hydroxylated α-Al2O3(0001) surface bearing 15.3 bridging OH per nm², reaction O-TaCl4* + H2O → O-TaCl3(OH)* + HCl (co-reactant's ligand exchange; following O-H* + TaCl5 → O-TaCl4* + HCl; the grafted Ta is bonded to one O and two OH of the surface), 1.37 nm² cell
functional: r2SCAN+rVV10
product bond length r(Ta–O) for the newly formed bond: 1.92 Å

hydroxylated hexagonal La2O3(0001) at a coverage of 10.0 OH per nm², reaction O-H* + O-Ta(NtBu)(NEt2)2* → (O)2Ta(NtBu)(NEt2)* + HNEt2 (later ligand exchange; following O-H* + Ta(NtBu)(NEt2)3 → O-Ta(NtBu)(NEt2)2* + HNEt2; the grafted Ta is bonded to one O and one OH of the surface), 1.20 nm² cell
functional: r2SCAN+rVV10
remark: may be largely strain; other bonds change too
product-state bond length of the newly formed Ta–O bond: 2.09 Å